| Crystal | Space group | Case | Theory | Remark | Energy relative to the P4/mmm structure [meV/atom] |
|---|---|---|---|---|---|
| orthorhombic CaPbSn2O6 | Pmm2, orthorhombic | - | r²SCAN | - | -18.19 |
| L10 CoNi | P4/mmm, tetragonal | relaxed from Cmmm | WC | doubtful: it includes the strain energy of another functional's geometry | -0.10 |